Computed values

- CH₂CNC adsorbate on Ru(101̄5): optB88-vdW//rev-vdW-DF2 (remark: the same calculation in rev-vdW-DF2 missed its lab check) formation energy (against CH4(g), NH3(g) and H2(g)) 3.31 eV
- NH₃(ads) on Mo(110), slab cell with a surface area of 1.12 nm²: harmonic free energies on rev-vdW-DF2 (remark: rough, and ignores reactions) equilibrium coverage (200 °C, under 10 Pa of NH3) 0.0 per nm², equilibrium coverage (300 °C, under 10 Pa of NH3) 0.0 per nm², equilibrium coverage (400 °C, under 10 Pa of NH3) 0.0 per nm²
- amorphous InGaZnO4, Zn atom (bonded to 5 O; 3.88 Å from the defect) at interstitial H (charge -1; as H on metal; nearest metals Zn at 1.6 Å, Zn at 1.8 Å, In at 2.7 Å, In at 2.7 Å and Zn at 3.2 Å): r²SCAN (remark: such values missed their lab check; a learned potential made the glass; usually not the lowest form at this charge; includes a lasting rearrangement of the glass) quadrupole coupling C_Q of ⁶⁷Zn 21.5 MHz, field-gradient asymmetry η 0.79
- quartz (SiO₂) [P3₂21], P dopant on an O site, Δμ_i = 0 for all elements, relative to the elemental phases: r2SCAN with HSE06 band edges (remark: not converged with the cell's size; not checked against measurements) formation energy with Fermi level in mid gap 6.83 eV, most stable charge with Fermi level in mid gap 0.00 e
- amorphous In-Zn oxide (In:Zn = 1:1), O atom (bonded to 4 In; 3.89 Å from the defect) at interstitial H (charge +1; as a hydroxyl; nearest metals Zn at 2.4 Å, Zn at 2.6 Å, In at 2.6 Å, In at 2.8 Å and In at 3.0 Å): HSE06 on r2SCAN geometries (remark: such values missed their lab check; a learned potential made the glass) quadrupole coupling C_Q of ¹⁷O 3.43 MHz
- alpha-Al₂O₃ [R3̄c], O monovacancy, most stable geometry for each charge state: HSE (remark: not checked against measurements) relaxation volume (charge +1, Fermi level at the valence band top) 0.8 Å³, relaxation volume (charge +1, Fermi level at the conduction band bottom) 9.0 Å³
- GaAs [F-43m], Si on Ga's site at the intrinsic stacking fault on (111), charge +1: r2SCAN (VASP) (remark: not checked against measurements; uncertain by about 0.005 eV from the potential step across the fault) segregation energy (on the site nearest the fault plane, negative if bound, from the side of the polar fault on which the guest's energy is lower) -0.006 eV, segregation energy (on the lowest site near the fault, negative if bound, from the side of the polar fault on which the guest's energy is lower) -0.013 eV
- β-Si3N4(0001) with 6.0 Si-H and 6.0 NH per nm², reaction BuSH → SBu* + H* (by S-H scission, opening one of the surface's Si-N bonds; BuSH = butanethiol), 1.50 nm² cell: r2SCAN+rVV10 Bader charge of the reacting Si atom at the transition state 2.97 e, Bader charge of the reacting N atom at the transition state -2.04 e, Bader charge of the reacting S atom at the transition state -0.69 e, Bader charge of the reacting H atom at the transition state 0.40 e
- surface reaction cyclo[C(CH₃)(NCH₃)N(CH₃)SiH](ads) → cyclo[C(CH₃)(NCH₃)N(CH₃)Si](ads) + H(ads) on Ir(111): rev-vdW-DF2 (remark: this method missed its lab check; a bond is so stretched that an adsorbate may be little more than its pieces) activation barrier from the adsorbed reactant 0.45 eV
- Gd-Nb co-doped Pbcn HfO₂ (3.12 cat.% Gd, 3.12 cat.% Nb), relaxed lattice parameters and positions (zero stress), one Hf₃₀GdNbO₆₄ SQS, no configurational averaging: LDA (remark: not checked against measurements) energy relative to the polar Pca21 phase 119.8 meV per formula unit
- a-Ta₂O₅ slab with 4.7 surface OH per nm², HfCl4 adsorbed on a full inhibitor layer of ethanol (bound by EtOH + OH* → C2H5O* + H2O; 4.7 per nm²), in-plane cell area 1.27 nm²: transition-state theory on HSE06-D3(BJ)//r2SCAN+rVV10 (remark: not checked against measurements; one patch of a glass that a learned potential made; the slab has a lower form; with estimated vibrations) log10 of the rate constant of molecular desorption in s⁻¹ (150 °C) 11.1, log10 of the rate constant of molecular desorption in s⁻¹ (250 °C) 12.1, log10 of the rate constant of molecular desorption in s⁻¹ (350 °C) 12.8
- sinoite (Si₂N₂O), N-on-O antisite, charge 0, spin 1/2, about Cs symmetry, nucleus: O with 2 Si at 1.62 Å, 5.19 Å from the atom with the most spin, mean of 2 alike: PBEsol on HSE06 geometries isotropic ¹⁷O hyperfine coupling a -3.56 MHz, axial ¹⁷O hyperfine coupling b (A∥ = a + 2b) -0.78 MHz, quadrupole coupling eQVzz/h of ¹⁷O -5.00 MHz, net spin on the atom (in its Voronoi cell) 0.005 electrons